DFT results

[DFT-PBEsol] HfNi2Si(001) (Pmma, no. 51), 6.0 Å film: surface energy per unit area = 2.67 J/m2
[rVV10] AlCsTe2(100) (I4/mcm, no. 140), 13.4 Å film (remark: doubtful: it includes the strain energy of another functional's geometry): surface energy per unit area = 0.31 J/m2
[hybrid DFT (HSE06)] Ni5Co(101) (P4/mmm, no. 123), 7.1 Å film (remark: doubtful: it includes the strain energy of another functional's geometry): surface energy per unit area = 1.56 J/m2
[PBEsol+D3(BJ)] Cd4MgSe2Te3(010) (Cm, no. 8), 8.9 Å film (remark: doubtful: it includes the strain energy of another functional's geometry): surface energy per unit area = 0.55 J/m2
[hybrid DFT (HSE06)] SnZnCa(10-10) (P63mc, no. 186), 12.0 Å film (remark: doubtful: it includes the strain energy of another functional's geometry): surface energy per unit area = 1.21 J/m2
[DFT-PBEsol] SrCuAs (P-6m2), (11-20) surface, 4.2 Å film: surface energy per unit area = 0.94 J/m2
[r²SCAN+D3(BJ)-ATM] BiMgBaF(100) (P4/nmm, no. 129), 11.6 Å film: surface energy per unit area = 0.74 J/m2
[r²SCAN+rVV10] Al6Ni(11-20) (R-3, no. 148), 11.0 Å film: surface energy per unit area = 1.22 J/m2
[PET-OMat-S (machine-learned potential)] AgPd2Hf(110) (P4/mmm, no. 123), 12.0 Å film: surface energy per unit area = 1.28 J/m2
[optB88-vdW] SrIrCuZn (R3m), (11-20) surface, 8.6 Å film (remark: doubtful: it includes the strain energy of another functional's geometry): surface energy per unit area = 1.13 J/m2
[DFT-PBEsol] Ga3Pt3Sc(0001) (R-3, no. 148), 11.7 Å film: surface energy per unit area = 1.40 J/m2
[DFT-PBEsol] SiGeO4(010) (Cmmm, no. 65), 6.1 Å film: surface energy per unit area = 0.91 J/m2
[MACE-MPA-0 (machine-learned potential)] Zn2Pt3Ti2(0001) (R-3m, no. 166), 13.2 Å film: surface energy per unit area = 0.86 J/m2
[PET-OMAD-S (machine-learned potential)] AlInTe3(010) (Cc, no. 9), 19.3 Å film: surface energy per unit area = 0.33 J/m2
[vdW-DF-cx] HfIn2O5(001) (Cmcm, no. 63), 16.1 Å film (remark: doubtful: it includes the strain energy of another functional's geometry): surface energy per unit area = 1.24 J/m2
[r²SCAN+rVV10] AlPt3(311) (Pm-3m, no. 221), 4.7 Å film: surface energy per unit area = 2.30 J/m2
[r²SCAN+rVV10] Pd6ZnSi (I4/mmm), (100) surface, 6.1 Å film (remark: doubtful: it includes the strain energy of another functional's geometry): surface energy per unit area = 1.75 J/m2
[MACE-MPA-0 (machine-learned potential)] InZnPd2(110) (Fm-3m, no. 225), 6.7 Å film: surface energy per unit area = 0.85 J/m2
[DFT-PBEsol] Fe2MnGe(110) (F-43m, no. 216), 7.9 Å film: surface energy per unit area = 2.14 J/m2
[r²SCAN+rVV10] TaHfVC3(100) (I4mm, no. 107), 4.7 Å film: surface energy per unit area = 3.76 J/m2
[SCAN+rVV10] Ga3Pd2Y3Ge(10-10) (P-62m, no. 189), 12.7 Å film (remark: doubtful: it includes the strain energy of another functional's geometry): surface energy per unit area = 1.61 J/m2
[MACE-MPA-0 (machine-learned potential)] AlGa2B2As5(010) (Cm, no. 8), 3.7 Å film: surface energy per unit area = 0.44 J/m2
[MACE-MPA-0 (machine-learned potential)] SnCdPb3S5(11-20) (R3m, no. 160), 8.2 Å film: surface energy per unit area = 0.13 J/m2
[DFT-PBEsol] Pd2ZrSr(110) (P4/mmm, no. 123), 7.2 Å film: surface energy per unit area = 0.96 J/m2